First-principles data

With WC, we obtain for CaPbSSe in R3m an electron effective mass of 0.22 m0.
With HSE12s+SOC, we obtain for W3Pd in Pm-3n an electronic density of states near the Fermi level (within about 0.2 eV) of 0.857 states/eV per atom.
With PBEsol, we obtain for ScHfTi2C4 in P2/m (remark: without LO-TO splitting) a highest optical phonon frequency at Γ of 693 1/cm.
With r2SCAN, we obtain for ordered Ga2Te1.5Se1.5 in P1 (at p = 2 GPa) a softest optical mode frequency at q = 0 (negative if unstable) of 46.34 1/cm, an average high-frequency dielectric constant of 8.329 and a n_avg (long-wavelength limit, mean over directions) of 2.886.
Calculations on MoN in P63/mmc (+1.5% uniaxial strain along [0001]) with r2SCAN yield a phonon-limited basal-plane resistivity at 300 K of 14.12 uOhm cm, a phonon contribution to the c-axis resistivity at 300 K of 59.09 uOhm cm, an EPC constant λ of 0.748 and an electronic mean free path ℓ at 300 K of 4.412 nm.
Calculations on Hg2Mg3S4Se in R3m with PBEsol (remark: doubtful: the gap is so narrow that the bands may be inverted) yield a harmonic mean of the directional hole effective masses of 0.171 m0.
Calculations on W5MoN6 in P-62m with PET-OMat-S (machine-learned potential) yield a GH of 133.9 GPa, a VRH-averaged elastic modulus E of 357.2 GPa, a c11 of 595.3 GPa, a c12 of 211.9 GPa, a c13 of 264.4 GPa and a c33 of 551.3 GPa.
Calculations on CaCAs2 in R-3m with PET-MAD-S 1.6 (machine-learned potential) yield an atomic volume of 29 Å^3/atom.
Calculations on Hg3SSe2 in Cc with rVV10 (remark: doubtful: it includes the strain energy of another functional's geometry) yield a formation energy from the elements of -0.1 eV atom⁻¹.
Calculations on Rb2CaSnO4 in P2/m with LDA yield a calculated energy gap of 1.8 eV.
With rVV10, we obtain for TaMnCrS6 in Cm an electronic density of states near the Fermi level (within about 0.4 eV) of 0.295 states/eV per atom, a spin polarization near the Fermi level of 27.42 %, a Γ-point frequency of the computational cell's topmost phonon branch of 376.4 1/cm and a largest on-site spin moment of 2.901 μ_B.
Calculations on ordered ZnS0.25Te0.75 in Cm with optB88-vdW yield a formation energy from the elements of -0.5 eV atom⁻¹.
Calculations on YSc3C2S2 in P3m1 with SevenNet-0 (machine-learned potential) yield a softest optical mode frequency at q = 0 (negative if unstable) of 88.15 1/cm.
With LDA, we obtain for HfRh4Zn2Al in P4/mmm a calculated energy gap of 0.0 eV.
With r2SCAN, we obtain for Ta3Nb4 in I4/mmm (-0.75% biaxial strain in the (110) plane) an atomic volume of 18 Å^3/atom.
Calculations on TaTiSi2P2 in P4mm with PBEsol (remark: without LO-TO splitting) yield a highest optical phonon frequency at Γ of 475 1/cm.
Calculations on CaCdGa3 in I-4m2 with r2SCAN yield a formation energy from the elements of -0.4 eV atom⁻¹.
Calculations on Nb2CoNi3Si4 in C222 with SevenNet-0 (machine-learned potential) yield a Γ-point frequency of the computational cell's topmost phonon branch of 523.0 1/cm and an alloy formation enthalpy from the I4/mmm parent compounds NbNi2Si2 and NbCo2Si2 of 5.987 meV/atom.
With r2SCAN, we obtain for ordered Hg0.25Zn0.75Se0.25Te0.75 in R3m (at p = 1 GPa) an atomic volume of 28 Å^3/atom.
Calculations on AuCu5Sn2 in Amm2 with PBEsol yield a formation energy from the elements of 0.0 eV atom⁻¹.
Calculations on SiBiTe3 in P-31m with r²SCAN+D3(BJ) yield a harmonic mean of the directional hole effective masses of 0.667 m0.
Calculations on In2Ti2O7 in C2/m (-1% (001) biaxial strain) with HSE06 (remark: without LO-TO splitting) yield a highest optical phonon frequency at Γ of 904 1/cm.
With MACE-MPA-0 (machine-learned potential), we obtain for IrGaS in Pmn21 a GH of 38.56 GPa, a VRH-averaged elastic modulus E of 101.8 GPa, a Poisson's ratio (Voigt–Reuss–Hill average) of 0.321, a longitudinal wave velocity of the polycrystalline aggregate of 3.888 km s⁻¹, a transverse wave speed cT in a polycrystalline solid of 1.999 km s⁻¹ and a Debye temperature derived from elastic moduli of 259.9 K.
With HSE06+BSE, we obtain for RbC in Immm a binding energy E_bind of the lowest momentum-direct exciton of 1.654 eV, a lowest dipole-allowed exciton energy of 3.562 eV and a BSE refractive index at 589 nm of 1.771.